Computed values

crystal & space group & method & result \\
\hline
Tl$_{5}$PaS$_{6}$ & C2/m & r2SCAN+rVV10 & Bader partial charge averaged over Tl sites 0.67 e; Bader partial charge averaged over Pa sites 2.30 e; Bader partial charge averaged over S sites -0.95 e \\
Mg4Bi & I4/m & r²SCAN & Bader partial charge averaged over Mg sites 0.67 e; Bader partial charge averaged over Bi sites -2.70 e \\
AuSn$_{5}$Se$_{4}$ & I4/mmm & r2SCAN+rVV10 & Bader partial charge averaged over Au sites -0.79 e; Bader partial charge averaged over Sn sites 0.88 e; Bader partial charge averaged over Se sites -0.90 e \\
C10H16N2O7 & P1 & r2SCAN+rVV10 & Bader partial charge averaged over C sites 0.61 e; Bader partial charge averaged over H sites 0.33 e; Bader partial charge averaged over O sites -1.24 e; Bader partial charge averaged over N sites -1.35 e \\
Mg4IrAg & C2/m & r²SCAN & Bader partial charge averaged over Mg sites 1.46 e; Bader partial charge averaged over Ir sites -3.75 e; Bader partial charge averaged over Ag sites -2.08 e \\
Hf4MnBi2 & I4/mcm & r²SCAN & Bader partial charge averaged over Hf sites 1.06 e; Bader partial charge averaged over Mn sites -1.71 e; Bader partial charge averaged over Bi sites -1.27 e \\
Na2PbSnF6 & R3 & r²SCAN & Bader partial charge averaged over Na sites 0.90 e; Bader partial charge averaged over Pb sites 1.55 e; Bader partial charge averaged over Sn sites 1.59 e; Bader partial charge averaged over F sites -0.82 e \\
TlAgThCl6 & P-31c & r2SCAN+rVV10 & Bader partial charge averaged over Tl sites 0.79 e; Bader partial charge averaged over Ag sites 0.63 e; Bader partial charge averaged over Th sites 2.63 e; Bader partial charge averaged over Cl sites -0.67 e \\
Mg5Pt & Pmma & r²SCAN & Bader partial charge averaged over Mg sites 0.94 e; Bader partial charge averaged over Pt sites -4.71 e \\
C$_{16}$H$_{15}$N$_{3}$O & P-1 & r2SCAN+rVV10 & Bader partial charge averaged over C sites 0.16 e; Bader partial charge averaged over H sites 0.18 e; Bader partial charge averaged over O sites -1.26 e; Bader partial charge averaged over N sites -1.34 e \\
TaPtSi & P-62m & r²SCAN & Bader partial charge averaged over Ta sites 1.35 e; Bader partial charge averaged over Pt sites -1.66 e; Bader partial charge averaged over Si sites 0.31 e \\
Zr$_{2}$Ni$_{2}$Cu & P4/mbm & r²SCAN & Bader partial charge averaged over Zr sites 1.53 e; Bader partial charge averaged over Ni sites -1.21 e; Bader partial charge averaged over Cu sites -0.63 e \\
VAsO$_{2}$Cl & P2$_{1}$/m & r2SCAN+U & Bader partial charge averaged over V sites 1.51 e; Bader partial charge averaged over As sites 1.79 e; Bader partial charge averaged over O sites -1.27 e; Bader partial charge averaged over Cl sites -0.75 e \\
CsAsTe$_{2}$ & P2$_{1}$/c & r2SCAN+rVV10 & Bader partial charge averaged over Cs sites 0.78 e; Bader partial charge averaged over As sites 0.11 e; Bader partial charge averaged over Te sites -0.44 e \\
La3CuO & Pnma & r²SCAN & Bader partial charge averaged over La sites 1.04 e; Bader partial charge averaged over Cu sites -1.68 e; Bader partial charge averaged over O sites -1.45 e \\
LaAgAl$_{2}$ & R-3m & r²SCAN & Bader partial charge averaged over La sites 1.25 e; Bader partial charge averaged over Ag sites -1.28 e; Bader partial charge averaged over Al sites 0.01 e \\